## bare NiSi(010), in the setting Pnma, whose b is the shortest axis, surface Ni atom (bonded to H and 4 Si, and to Ge of the adsorbate; 0.3 Å above the adsorbate-free surface's top heavy atom) beside intact adsorbed GeH4, coverage 0.89 per nm²
RPBE ΔSCF on r2SCAN+rVV10 geometries results
remark: its lab check passed, but had no case like this; the thin slab distorts; the surface is metastable, as it has a lower form; partly dissociated, with a bond stretched by over 18%; at best metastable, as a reacted form is lower
Ni 2p3/2 chemical shift referenced to the substrate's own Ni 2p3/2 line: -0.22 eV